{"formula": "a-InGaZnO₄ surface at a coverage of 6.9 OH/nm²", "case": "band of the symmetric Zn-O stretch of OH bonded to two Zn (one mode per cell) at the reacting site after the step O-H* + O-AlCl2* → (O)2AlCl* + HCl (earlier: AlCl3 monomer binds at O-H and loses Cl as HCl), 1.2 nm² supercell", "xc": "PBEsol", "remark": "not checked against measurements; one small patch, and a learned potential made the glass; other bonds also changed, which the equation doesn't show; the product may have lower forms; less sure, as it couples to atoms that were held", "IR band intensity per simulation cell (electric field along the surface normal) [km/mol]": 0.4}
{"formula": "extra Fe atom in OSG (SiCOH) with a methyl group on every Si", "case": "q = +2 e, Fermi level in mid-gap, arithmetic mean over the global-minimum sites of the cells", "xc": "r²SCAN+rVV10 on r²SCAN geometries", "remark": "not checked against measurements; the glass is a bond-switching model", "heat of solution relative to bulk Fe [eV]": 4.27, "insertion energy relative to an isolated Fe atom [eV]": -0.62}
{"formula": "a-In-Zn-O (cation ratio In:Zn = 2:1)", "case": "O atom (bonded to 3 In and 1 Zn at 2.09 to 2.24 Å), defect-free, melt-quenched sample 7", "xc": "LAK on r²SCAN geometries", "remark": "such values missed their lab check; a learned potential made the glass", "C_Q(¹⁷O) [MHz]": 3.64}
{"formula": "Pbca-phase ZrO₂:Sc (Sc on 6.25% of cation sites) with compensating vacancies on 1.56% and further uncompensated vacancies on 3.12% of O sites", "case": "no applied stress, one SQS realization with cell contents Zr₃₀Sc₂O₆₁", "xc": "HSE06 on r²SCAN+rVV10 geometries", "remark": "not checked against measurements", "ΔE_HOMO relative to the polar Pca2_1 phase, aligned at the anions [eV]": -0.01, "E_CBM − E_CBM(polar Pca21 phase), aligned at the anions [eV]": -0.13}
{"formula": "α-cristobalite SiO2(101) with 4.9 single silanols per nm²", "case": "band of the bend of OH bonded to Hf and Si (one mode per cell) at the reacting site after the step Ge-O-H* + HfCl4 → Ge-O-HfCl3* + HCl (earlier: GeCl4 binds at O-H and loses Cl as HCl, then H2O replaces the grafted group's Cl with OH, releasing HCl (three times)), 1.6 nm² cell", "xc": "PBEsol", "remark": "such values missed their lab check in r2SCAN+rVV10; the product may have lower forms", "band position (harmonic approximation) [cm⁻¹]": 1257}
{"formula": "Al2O3 on In0.5Ga0.5As(110)", "case": "As atom (bonded to 2 Ga at 2.42 to 2.54 Å, 1 Al at 2.51 Å and 1 In at 2.62 Å; 1.5 Å from the defect's centre; 0.7 Å into the In0.5Ga0.5As from the interface) at an As dangling bond (backed by two Ga and one In) with added F (charge -2; 0.7 Å into the amorphous Al2O3 from the interface) in a stack", "xc": "r²SCAN ΔSCF on HSE06 geometries", "remark": "atoms' shifts narrowly missed their lab check; one small model of the interface; the alloy is an ordered stand-in; the passivant doesn't stay bonded at the defect; the defect has rebonded away from its first site", "As 3d binding energy shift referenced to the average in the interior of defect-free In₀.₅Ga₀.₅As [eV]": -0.57}
{"formula": "O vacancy with added F near the interface of Al-doped HfO₂/SiO₂ on Si(001)", "case": "0.5 Å into the amorphous SiO2 from interface 2, the first interface of SiO2 with HfO2", "xc": "r²SCAN", "remark": "one site in one model; the passivant doesn't stay bonded at the defect; not checked against measurements", "passivation energy relative to F₂ molecules (negative if exothermic) with the Fermi level at Si midgap [eV]": -4.61, "passivation energy with HF, releasing 1/2 H₂ (negative if exothermic, Fermi level at Si midgap) [eV]": -1.79}
{"formula": "amorphous Si3N4 with 4.3 NH2 and 4.3 NH per nm²", "case": "reaction N-H* + SiH3(NiPr2) → N-SiH3* + HNiPr2 (first ligand exchange), 1.16 nm² surface cell", "xc": "RPBE//r²SCAN+rVV10", "remark": "not checked against measurements; its edge-sharing tetrahedra may be unusually reactive; one patch of a glass that a learned potential made", "net energy change from isolated reactants to isolated products [eV]": -0.41, "E(adsorbed products before desorption) − E(separated reactants) [eV]": 0.08, "desorption energy of the gas-phase product [eV]": -0.50}
{"formula": "Ge at the coincidence interface of Mo(110) with TiN(001)", "case": "one solute atom per 0.84 nm², matched at 12:10 surface cells, rotated by 26.2°, TiN strained by -1.9% and -4.1%", "xc": "PBEsol", "remark": "the same calculation in r2SCAN missed its lab check; an idealized interface, with no sites tried inside the TiN; the fracture surfaces are metastable", "Rice-Wang change in work of separation per solute atom, solute on the Mo fracture surface (negative if embrittling) [eV]": -1.74}
{"formula": "cleavage of Si₃H₈* into SiH₃SiHSiH₃* + H* on a tetragonal WSi₂(112) slab terminated by Si and pre-covered by 4.8 CH₃ per nm²", "case": "1.24 nm² surface supercell", "xc": "harmonic transition-state theory on r²SCAN+rVV10//rev-vdW-DF2", "remark": "the same calculation in rev-vdW-DF2 missed its lab check on clean surfaces' barriers; the barrier may be too high, as the path starts above the reactants' lowest state; the surface itself rearranges; the layer rearranges into a higher form than its reference, and a lower one may exist", "lg(k_fwd/s⁻¹) at 200 °C": -1.7, "lg(k_fwd/s⁻¹) at 300 °C": 0.8, "lg(k_fwd/s⁻¹) at 400 °C": 2.5, "log10(reaction probability per collision from the gas) at 300 °C, site blocking by the layer ignored": -13.2}
{"formula": "α-quartz GeO₂", "case": "N_{O}-Al_{Ge} pair, charge +1, spin 1/2, about C1 symmetry, nucleus: Ge with 3 O at 1.72 to 1.77 Å and 1 N at 1.92 Å, 1.92 Å from the atom with the most spin", "xc": "HSE06", "remark": "the isotropic part lacks core polarization", "⁷³Ge Fermi contact hyperfine interaction [MHz]": 10.3, "⁷³Ge axial hyperfine parameter b (defined by A∥ = a + 2b) [MHz]": 0.64}
{"formula": "Bi on Ta's site in amorphous Cu50Ta50", "case": "mean over sites", "xc": "RPBE on r²SCAN geometries", "remark": "the same calculation in r2SCAN missed its lab check; a learned potential made the glass; some hops end in hardly any well; only 2 sites gave a value; sites were chosen for an easy hop of the host's atom", "ΔEa vs Ta self-diffusion, vacancy hop (barrier difference − binding) [eV]": -0.86}